Computed values

Neutral antisite tin on the lead sublattice (site 1 of 2) in Pb2CdSnS4 (Pmm2) (32-atom supercell, referenced to the pure elements) was studied in DFT (PBEsol), where its E_f equals 0.1 eV.

Within HSE06 hybrid DFT, zirconium replacing bismuth in Bi2O2S (C2/c) (1/16 substitution) is found to have a calculated largest eigenvalue gap in the neighborhood of the Fermi level of 2.025 eV and a calculated energy gap between occupied and unoccupied states of 0.000 eV.